{"compound": "indium zinc oxide (amorphous, 1 In per 2 Zn)", "system": "O atom (bonded to 1 In and 3 Zn; 2.65 Å from the defect) at an O vacancy holding one H (charge +1; as H on metal; the missing O was bonded to 1 In and 3 Zn; nearest metals Zn at 1.7 Å, Zn at 2.0 Å, Zn at 2.3 Å, In at 2.8 Å and In at 3.1 Å)", "method": "DFT-r2SCAN", "remark": "such values missed their lab check; a learned potential made the glass; includes a lasting rearrangement of the glass", "NQCC C_Q for ¹⁷O [MHz]": 3.39, "asymmetry parameter η of the electric field gradient tensor": 0.59}
{"compound": "indium zinc oxide (amorphous, 2 In per 1 Zn)", "system": "O atom (bonded to 3 In and 1 Zn; 3.08 Å from the defect) at interstitial H (charge -1; as a hydroxyl; nearest metals Zn at 2.4 Å, Zn at 2.7 Å, Zn at 2.7 Å, In at 2.8 Å and In at 2.9 Å)", "method": "HSE06 on r²SCAN geometries", "remark": "such values missed their lab check; a learned potential made the glass; it may ionize in a larger cell; metals trap two of the electrons, and in HSE06 such forms are almost never as stable as charge +1; includes a lasting rearrangement of the glass", "NQCC C_Q for ¹⁷O [MHz]": 2.82}
{"compound": "amorphous In-Ga oxide (In:Ga = 2:1)", "system": "O atom (bonded to 1 In and 3 Ga at 1.90 to 2.19 Å), defect-free, quenched sample 7", "method": "DFT-r2SCAN", "remark": "such values missed their lab check; a learned potential made the glass", "NQCC C_Q for ¹⁷O [MHz]": 2.02, "asymmetry parameter η of the electric field gradient tensor": 0.40}
{"compound": "amorphous In-Ga oxide (In:Ga = 1:1)", "system": "O atom (bonded to 2 In and 1 Ga; 3.10 Å from the defect) at an O vacancy (charge +2; the missing O was bonded to 3 Ga; nearest metals Ga at 2.0 Å, Ga at 2.2 Å, Ga at 2.3 Å, Ga at 3.2 Å and In at 3.5 Å)", "method": "LAK on r²SCAN geometries", "remark": "such values missed their lab check; a learned potential made the glass", "NQCC C_Q for ¹⁷O [MHz]": 6.04}
{"compound": "amorphous In-Ga-Zn-O (In:Ga:Zn = 2:3:1)", "system": "O atom (neighbours Ga at 1.84 Å (which has 4 O), In at 2.17 Å (5 O), In at 2.44 Å (6 O), In at 2.49 Å (5 O); 2.49 Å from the defect) at an O vacancy with one H 2.1 Å away (charge -1; as H on metal; the missing O was bonded to 1 In and 2 Ga; the metals nearest to the vacant site are Ga at 1.6 Å, Ga at 1.6 Å, In at 2.3 Å, Ga at 3.5 Å and Ga at 3.8 Å)", "method": "HSE06 on r²SCAN geometries", "remark": "such values missed their lab check; a learned potential made the glass; metals trap two of the electrons, and in HSE06 such forms are almost never as stable as charge +1", "NQCC C_Q for ¹⁷O [MHz]": 3.18, "asymmetry parameter η of the electric field gradient tensor": 0.60}
{"compound": "amorphous In-Ga-Zn-O (In:Ga:Zn = 2:1:3)", "system": "O atom (bonded to 1 In, 1 Ga and 2 Zn; 2.98 Å from the defect) at an O vacancy (charge +2; the missing O was bonded to 3 In and 1 Zn; nearest metals In at 2.2 Å, Zn at 2.4 Å, In at 2.4 Å, In at 2.5 Å and Zn at 2.8 Å)", "method": "DFT-r2SCAN", "remark": "such values missed their lab check; a learned potential made the glass", "NQCC C_Q for ¹⁷O [MHz]": -2.40, "asymmetry parameter η of the electric field gradient tensor": 0.35}
{"compound": "amorphous InGaZnO4", "system": "O atom (bonded to 1 In, 1 Ga and 2 Zn; 3.21 Å from the defect) at interstitial H (charge -1; as H on metal; nearest metals In at 1.8 Å, In at 2.2 Å, Zn at 2.4 Å, Ga at 3.1 Å and Ga at 3.3 Å)", "method": "LAK on r²SCAN geometries", "remark": "such values missed their lab check; a learned potential made the glass; usually not the lowest form at this charge; includes a lasting rearrangement of the glass; the sign means little, as η is near 1", "NQCC C_Q for ¹⁷O [MHz]": -1.08}
{"compound": "amorphous In-Ga-Zn oxide (In:Ga:Zn = 3:2:1)", "system": "O atom (bonded to 1 Ga and 2 Zn; 3.10 Å from the defect) at an O vacancy holding one H (charge -1; as H on metal; the missing O was bonded to 1 In, 1 Ga and 1 Zn; nearest metals In at 1.9 Å, Ga at 2.0 Å, Zn at 2.4 Å, In at 2.5 Å and Ga at 3.0 Å)", "method": "LAK on r²SCAN geometries", "remark": "such values missed their lab check; a learned potential made the glass; it may ionize in a larger cell; metals trap two of the electrons, and in HSE06 such forms are almost never as stable as charge +1; includes a lasting rearrangement of the glass", "NQCC C_Q for ¹⁷O [MHz]": 3.87}
{"compound": "gallium zinc oxide (amorphous, 2 Ga per 1 Zn)", "system": "O atom (bonded to 1 Ga and 2 Zn; 2.58 Å from the defect) at an O vacancy holding two H (charge 0; as two H on metals; the missing O was bonded to 3 Ga; nearest metals Ga at 1.8 Å, Ga at 2.1 Å, Ga at 2.2 Å, Zn at 3.4 Å and Ga at 3.5 Å)", "method": "LAK on r²SCAN geometries", "remark": "such values missed their lab check; a learned potential made the glass", "NQCC C_Q for ¹⁷O [MHz]": 5.19}
{"compound": "indium gallium oxide (amorphous, 3 In per 1 Ga)", "system": "O atom (bonded to 3 In at 2.01 to 2.20 Å), quenched sample no. 5, free of defects", "method": "DFT-r2SCAN", "remark": "such values missed their lab check; a learned potential made the glass", "NQCC C_Q for ¹⁷O [MHz]": 4.72, "asymmetry parameter η of the electric field gradient tensor": 0.81}
{"compound": "amorphous In-Ga-Zn-O (In:Ga:Zn = 1:3:6)", "system": "O atom (bonded to 1 In, 1 Ga and 2 Zn; 3.31 Å from the defect) at an O vacancy holding two H (charge +2; as one H on metal and a hydroxyl; the missing O was bonded to 4 Zn; nearest metals Zn at 1.8 Å, Zn at 2.1 Å, Zn at 2.7 Å, Zn at 2.9 Å and Ga at 3.5 Å)", "method": "HSE06 on r²SCAN geometries", "remark": "such values missed their lab check; a learned potential made the glass", "NQCC C_Q for ¹⁷O [MHz]": -3.71}
{"compound": "amorphous In-Ga-Zn oxide (In:Ga:Zn = 1:1:4)", "system": "O atom (bonded to 1 In and 3 Zn at 1.93 to 2.46 Å), defect-free, quenched sample 5", "method": "HSE06 on r²SCAN geometries", "remark": "such values missed their lab check; a learned potential made the glass", "NQCC C_Q for ¹⁷O [MHz]": -1.42}
{"compound": "indium gallium oxide (amorphous, 1 In per 5 Ga)", "system": "O atom (bonded to 3 Ga at 1.85 to 1.90 Å) (the 3rd highest in coupling of 3 such), quenched sample no. 7, free of defects", "method": "HSE06 on r²SCAN geometries", "remark": "such values missed their lab check; a learned potential made the glass", "NQCC C_Q for ¹⁷O [MHz]": 5.54}
{"compound": "amorphous In-Ga-Zn-O (In:Ga:Zn = 2:1:2)", "system": "O atom (bonded to 2 In and 2 Zn at 1.87 to 2.17 Å), quenched sample no. 5, free of defects", "method": "HSE06 on r²SCAN geometries", "remark": "such values missed their lab check; a learned potential made the glass", "NQCC C_Q for ¹⁷O [MHz]": -2.34}
{"compound": "gallium zinc oxide (amorphous, 1 Ga per 5 Zn)", "system": "O atom (bonded to 1 Ga and 3 Zn; 3.27 Å from the defect) at an O vacancy (charge 0; the missing O was bonded to 1 Ga and 3 Zn; nearest metals Zn at 1.4 Å, Zn at 1.8 Å, Zn at 1.9 Å, Ga at 3.0 Å and Zn at 3.4 Å)", "method": "DFT-r2SCAN", "remark": "such values missed their lab check; a learned potential made the glass; includes a lasting rearrangement of the glass", "NQCC C_Q for ¹⁷O [MHz]": -1.12, "asymmetry parameter η of the electric field gradient tensor": 0.78}
{"compound": "amorphous In-Ga-Zn-O (In:Ga:Zn = 3:1:1)", "system": "O atom (bonded to 2 In and 1 Zn; 3.44 Å from the defect) at an O vacancy (charge +2; the missing O was bonded to 2 In and 1 Ga; nearest metals Ga at 1.8 Å, In at 2.0 Å, In at 2.5 Å, In at 3.4 Å and Zn at 3.5 Å)", "method": "LAK on r²SCAN geometries", "remark": "such values missed their lab check; a learned potential made the glass; includes a lasting rearrangement of the glass; the sign means little, as η is near 1", "NQCC C_Q for ¹⁷O [MHz]": -4.35}
{"compound": "gallium zinc oxide (amorphous, 1 Ga per 1 Zn)", "system": "O atom (bonded to 2 Ga and 1 Zn at 1.87 to 1.96 Å), quenched sample no. 7, free of defects", "method": "DFT-r2SCAN", "remark": "such values missed their lab check; a learned potential made the glass", "NQCC C_Q for ¹⁷O [MHz]": 6.41, "asymmetry parameter η of the electric field gradient tensor": 0.28}
{"compound": "indium gallium oxide (amorphous, 1 In per 2 Ga)", "system": "O atom (bonded to 4 In; 3.70 Å from the defect) at an O vacancy (charge 0; the missing O was bonded to 2 In and 1 Ga; nearest metals Ga at 1.5 Å, In at 1.8 Å, In at 2.3 Å, Ga at 3.4 Å and Ga at 3.4 Å)", "method": "DFT-r2SCAN", "remark": "such values missed their lab check; a learned potential made the glass", "NQCC C_Q for ¹⁷O [MHz]": 4.61, "asymmetry parameter η of the electric field gradient tensor": 0.32}
{"compound": "indium zinc oxide (amorphous, 5 In per 1 Zn)", "system": "O atom (bonded to 2 In and 2 Zn; 2.86 Å from the defect) at an O vacancy (charge +2; the missing O was bonded to 3 In; nearest metals In at 2.2 Å, In at 2.4 Å, In at 2.7 Å, Zn at 2.9 Å and In at 3.4 Å)", "method": "HSE06 on r²SCAN geometries", "remark": "such values missed their lab check; a learned potential made the glass", "NQCC C_Q for ¹⁷O [MHz]": -4.36}
{"compound": "amorphous In-Ga-Zn-O (In:Ga:Zn = 4:1:1)", "system": "O atom (bonded to 4 In; 3.17 Å from the defect) at an O vacancy (charge 0; the missing O was bonded to 4 In; nearest metals In at 2.0 Å, In at 2.1 Å, In at 2.5 Å, In at 2.7 Å and Ga at 3.4 Å)", "method": "DFT-r2SCAN", "remark": "such values missed their lab check; a learned potential made the glass", "NQCC C_Q for ¹⁷O [MHz]": 2.87, "asymmetry parameter η of the electric field gradient tensor": 0.77}
{"compound": "indium zinc oxide (amorphous, 1 In per 5 Zn)", "system": "O atom (bonded to 4 Zn; 3.86 Å from the defect) at an O vacancy with one H 3.5 Å away (charge -1; as H on metal; the missing O was bonded to 1 In and 3 Zn; the metals nearest to the vacant site are In at 1.6 Å, Zn at 1.9 Å, Zn at 2.6 Å, Zn at 2.6 Å and Zn at 3.0 Å)", "method": "LAK on r²SCAN geometries", "remark": "such values missed their lab check; a learned potential made the glass; metals trap two of the electrons, and in HSE06 such forms are almost never as stable as charge +1; includes a lasting rearrangement of the glass", "NQCC C_Q for ¹⁷O [MHz]": 1.29}
{"compound": "gallium zinc oxide (amorphous, 5 Ga per 1 Zn)", "system": "O atom (bonded to 2 Ga and 1 Zn at 1.82 to 1.91 Å), quenched sample no. 5, free of defects", "method": "DFT-r2SCAN", "remark": "such values missed their lab check; a learned potential made the glass", "NQCC C_Q for ¹⁷O [MHz]": 5.39, "asymmetry parameter η of the electric field gradient tensor": 0.17}
{"compound": "indium zinc oxide (amorphous, 1 In per 3 Zn)", "system": "O atom (bonded to 1 In and 2 Zn; to 1 In and 3 Zn without the defect; 1.53 Å from the defect) at interstitial H (charge -1; as a hydroxyl; nearest metals Zn at 2.3 Å, Zn at 2.5 Å, Zn at 2.7 Å, In at 2.7 Å and In at 2.7 Å)", "method": "HSE06 on r²SCAN geometries", "remark": "such values missed their lab check; a learned potential made the glass; it may ionize in a larger cell; metals trap two of the electrons, and in HSE06 such forms are almost never as stable as charge +1", "NQCC C_Q for ¹⁷O [MHz]": 2.70}
{"compound": "amorphous Ga-Zn oxide (Ga:Zn = 1:2)", "system": "O atom (bonded to 1 Ga and 3 Zn; 3.16 Å from the defect) at an O vacancy holding one H (charge -1; as H on metal; the missing O was bonded to 1 Ga and 3 Zn; nearest metals Zn at 1.8 Å, Zn at 1.9 Å, Ga at 2.3 Å, Zn at 2.4 Å and Zn at 3.3 Å)", "method": "HSE06 on r²SCAN geometries", "remark": "such values missed their lab check; a learned potential made the glass; metals trap two of the electrons, and in HSE06 such forms are almost never as stable as charge +1; includes a lasting rearrangement of the glass", "NQCC C_Q for ¹⁷O [MHz]": -3.75}